Computed values

CdZnSeS [Pna21] | r²SCAN | bulk modulus: 63 GPa
Sc7As3S6 [P-31m] | r²SCAN | calculated band gap: 0.07 eV
Os5Pd2 [R-3m], (0001)-oriented surface | r²SCAN | work function: 4.89 eV
GeSi13C14 [Pmm2] | DD-r2SCANH with spin-orbit coupling | calculated band gap: 2.40 eV
Ti6N5 [C2/m], (131)-oriented surface | GGA-PBEsol | work function: 3.01 eV
NaAg3O4 [Pm-3n] | r²SCAN | density: 6.73 g/cm³ | energy above competing phases: -29 meV/atom | cohesive energy: 3.14 eV/atom | states at Fermi level: 0.37 per eV per atom
Cs14TlAg7In6Cl42 [R-3] | HSEsol | density: 4.20 g/cm³ | energy above competing phases: 0 meV/atom
Mn4BBi2 [I4/mcm] | r²SCAN | volume: 17.5 Å³ per atom
Ag4Mg8ZnAl3Te16 [P-4m2] | r²SCAN | density: 4.53 g/cm³ | energy above competing phases: 30 meV/atom | cohesive energy: 3.01 eV/atom | states at Fermi level: 0.38 per eV per atom
SrAl2C2 [I4/mmm] | r²SCAN | energy of formation: -0.19 eV per atom
Tl3Zn2Ta3O14 [R-3m], (11-20)-oriented surface | band alignment in G0W0 (on r2SCAN's bands) (remark: from the mean of two faces 0.8 eV apart; a learned potential puts a cut that couldn't be used 0.13 J/m² lower; the crystal distorts in a learned potential) | ionisation energy by G0W0: 8.69 eV | electron affinity by G0W0 at the most stable face: 6.99 eV
gallium dichloride (GaCl2) [Pnna] | r2SCAN+rVV10 | hole self-trapping energy: 1.04 eV | depth of the self-trapped hole's level: 2.65 eV
Be6PbGe5P12 [C2] | r²SCAN | shear modulus: 66 GPa | Young's modulus: 157 GPa
Cs2MnSe2 [P42/m] | HSE | calculated least direct gap: 2.79 eV
BaLaCuTe3 [Pnma] | r²SCAN | density: 5.88 g/cm³ | energy above competing phases: -18 meV/atom | cohesive energy: 4.31 eV/atom
LuHfO3Br [P21/c] | r²SCAN | volume: 15.9 Å³ per atom
(COS)(CO2)7 [P1] | r2SCAN+rVV10 | density: 1.74 g/cm³ | energy above competing phases: 30 meV/atom | cohesive energy: 5.75 eV/atom
HoErReB6 [Pbam], (041)-oriented surface | r2SCAN+rVV10 | surface energy: 2.72 J/m²
LaGaTe2 [P21/m] | r2SCAN+rVV10 | net moment: 0.00 μB per atom
Sr8MgAl3Nb4O24 [Pm-3m] | r²SCAN | density: 5.39 g/cm³ | energy above competing phases: 25 meV/atom | cohesive energy: 6.22 eV/atom | states at Fermi level: 0.30 per eV per atom
BiSbTeSe2 [R3m] | r2SCAN+rVV10 | energy of formation: -0.32 eV per atom
TlZr2AsSe2 [P-6m2] | r2SCAN+rVV10 | shear modulus: 28 GPa | Young's modulus: 72 GPa
Cu3(BO3)2 [P-1] | r2SCAN+U+rVV10 | bulk modulus: 104 GPa
Ni6CuZnN2 [Pm-3m] | GGA-PBEsol | bulk modulus: 228 GPa